DFT results

| compound | system | functional | remark | Gibbs energy barrier at 25 °C (largest rise from the reactants or any minimum reached first) [kJ/mol] | log10 of the Eyring rate per bond in s⁻¹ (25 °C, 1 mol/L of preassociated etchant) |
|---|---|---|---|---|---|
| aqueous cleavage of the Ge-N bond of Ge(OH)3-NHGeH3 (a cluster model of germanium oxynitride) by HF with H3O⁺ | 3 further explicit waters, etchant at 1 mol/L, its parts already together, associative path | r2SCAN-D4/SMD//B3LYP-D4 | this method missed its lab check | 57.3 | 2.8 |